First-principles data

DFT-r2SCAN run on BiCuO2 in C2/m, No. 12 finished: strongest infrared line = 229 cm-1, strongest infrared line's intensity = 586 km/mol, total infrared intensity = 2357 km/mol, highest polar longitudinal frequency = 706 cm-1
DFT-r2SCAN run on Ca3(BH4)3(BO3) in Cmc21, No. 36 finished: strongest infrared line = 1277 cm-1, strongest infrared line's intensity = 1054 km/mol, total infrared intensity = 9798 km/mol, highest polar longitudinal frequency = 2496 cm-1